DFT results

Compound; Case; Theory; Remark; ETS relative to the gas-phase reactant [eV]
Si2H6* dissociation to SiH3SiH2* + H* on O/Ru(0001) with 11.8 O atoms/nm²; 1.02 nm² cell; rev-vdW-DF2; "this method missed its lab check on clean surfaces' barriers; any barrier to entering the layer is left out"; -0.48